optB88-vdW run on Hf8Ni4AsP3 (Cm) (remark: doubtful: it includes the strain energy of another functional's geometry) finished: energy of mixing from Hf2NiP and Hf2NiAs in the P21/m structure = 2.520 meV/atom